Simulation summary

[AMSET without the carriers' screening of phonons (r2SCAN's bands fitted to HSE06's, with spin-orbit coupling)] ordered Sr0.5Ca0.5O2 (space group C2, #5): relative contribution of polar optical phonons to hole scattering in the pure crystal at 600 K = 97 %, p-type power factor anisotropy at 600 K (AMSET, best-axis peak over worst-axis value at the same doping) = 2.6, p-type PF_max (AMSET, best axis, 600 K) = 2.2 μW/(cm K²), hole conductivity σp from AMSET (10¹⁹ holes/cm³, 600 K) = 1 S/cm, AMSET-calculated mobility at 600 K for a hole concentration of 10¹⁹ cm⁻³ = 1 cm² V⁻¹ s⁻¹
[anisotropic Eliashberg theory in r2SCAN] Pr4GaSe3 (space group Pm-3m): superconducting transition temperature from anisotropic Eliashberg theory in r2SCAN, including any correction for spin-orbit coupling = 0.0 K